rock-salt TmTe [Fm-3m], 4f electrons in the valence by B3LYP (remark: in its own antiferromagnetic order) → magnetization M 0.00 Bohr magnetons per atom
cubic chromium(III) nitride by rev-vdW-DF2 (remark: in its own antiferromagnetic order) → magnetization M 0.00 Bohr magnetons per atom
molybdenum by BEEF-vdW → magnetization M 0.00 Bohr magnetons per atom
chromous sulfide [C2/c] by r2SCAN0 (remark: in its own antiferromagnetic order) → magnetization M 0.00 Bohr magnetons per atom